HSE06//r²SCAN+rVV10 gives the removal of one surface atom as CO2(g) on diamond(111), with one H on each top C atom, after adsorbing 2.3 O per nm² (0.88 nm² cell) (remark: not checked against measurements; an upper bound) a removal energy (at the easiest site found, with any ligands taken from the surface) of 3.44 eV.
DFT-r2SCAN predicts that H interstitial near the o-HfO2(100)/a-SiO2 interface (0.9 Å into the amorphous SiO2 from interface 1, bonded to 1 O at charge +1, bonded to 1 Si at charge -1, Fermi level at the VBM of orthorhombic HfO2, against H2 molecules) (remark: one site in one model; not checked against measurements) has a formation energy (charge +1) of -2.86 eV and a formation energy (charge -1) of 3.40 eV.
harmonic transition-state theory on optB88-vdW//rev-vdW-DF2 predicts that Mo(HBr)(NH)Br* dissociation to Mo(NH)Br* + HBr* on β-Mo2N(001) (Mo/N termination) (remark: the same calculation in rev-vdW-DF2 missed its lab check on barriers; the program warned about an electronic state) has a log10 of the forward rate constant in s⁻¹ (200 °C) of 6.3, a log10 of the forward rate constant in s⁻¹ (300 °C) of 7.4 and a log10 of the forward rate constant in s⁻¹ (400 °C) of 8.1.
rev-vdW-DF2 gives an ordered monolayer of the carboxylic acid C8H8O2 (R-COOH → RCOO* + ½ H2, R = benzyl) on bare Ir(111) (remark: not checked against measurements; a thicker slab probably binds a little more strongly; a small difference, which magnifies errors) a reaction energy per added molecule (on going from 3.93 to 4.49 per nm², negative if favourable) of 0.5 eV and a reaction energy per added molecule (on going from 4.49 to 5.24 per nm², negative if favourable) of 0.0 eV.
DD-PBE0 on HSE06 geometries gives iron substituting for magnesium (Fe_Mg) in periclase (MgO) (charge +2, spin 2, about D4h symmetry, nucleus: O with 1 Fe at 1.90 Å and 5 Mg at 2.14 to 2.39 Å, 1.9 Å from the atom with the most spin, mean of 4 alike) an isotropic ¹⁷O hyperfine coupling a of -5.37 MHz, an axial ¹⁷O hyperfine coupling b (A∥ = a + 2b) of 3.31 MHz, a quadrupole coupling eQVzz/h of ¹⁷O of -5.59 MHz and a net spin on the atom (in its Voronoi cell) of -0.010 electrons.
PBEsol on HSE06 geometries predicts that a pair made of an arsenic vacancy and silicon substituting for arsenic (V_As–Si_As) in zincblende GaAs (charge +1, spin 1/2, about Cs symmetry, nucleus: Ga with 4 As at 2.45 to 2.48 Å, 4.03 Å from the atom with the most spin) (remark: this charge is never the stable one; the isotropic part lacks core polarization) has an isotropic ⁶⁹Ga hyperfine coupling a of 52.7 MHz and an axial ⁶⁹Ga hyperfine coupling b (A∥ = a + 2b) of 3.65 MHz.
DFT-PBEsol gives rock salt Al0.67Sc0.33N with Zn on 4.17% of the cation sites and O on 4.17% of the anion sites (stress-free, one quasi-random Al30Sc16Zn2N46O2 cell) (remark: not checked against measurements) a lattice constant a of 4.222 Å.
ωB97M-V/SMD//B3LYP-D4 predicts that the fifth transition state in the aqueous cleavage of the Si-Si bond of SiF2-Si on an edge of a ten-atom cage cut from silicon and capped with H, as on a (100) face (a cluster model of silicon) by NH2O⁻ (3 further explicit waters, etchant at 1 mol/L, associative path; at this point: H transfer) has an intrinsic atomic orbital charge on the central Si of 1.63 e and an intrinsic atomic orbital charge on the leaving Si of -0.17 e.